Simulation summary

o-hafnium oxide [Pca21], N incorporated on the O sublattice, charge +2, spin 1/2, on the O site with 3 Hf at a mean 2.10 Å, about C1 symmetry, nucleus: O with 3 Hf at 2.05 to 2.14 Å, 2.54 Å from the atom with the most spin | DD-PBE0 on HSE06 geometries (remark: the electron may be partly the host's own) | isotropic hyperfine parameter a for ¹⁷O: -10.2 MHz | ¹⁷O anisotropic hfi parameter (A∥ − a)/2: -6.05 MHz | eQV_zz/h at the ¹⁷O nucleus: 1.79 MHz | spin density integrated over the atom's Voronoi cell: 0.035 electrons